DFT results

## Rh5Zn (space group P4/mmm), (101) surface, 5.2 Å film
EV93 results
work function Φ: 4.10 eV

## BiPdCa, (100) thin film, thickness: approx. 11 Å, indexing: ordered cell, substitution: Sb for outermost Bi
LDA results
work function Φ: 3.92 eV

## GaPt$_2$Mg$_4$Si(11-20) surface (space group P-6m2, no. 187), 6.5 Å slab
HSE06 results
work function Φ: 4.11 eV

## Al$_2$CoIr(110) surface (space group P4/mmm, no. 123), 8.3 Å slab
PBEsol results
work function Φ: 5.05 eV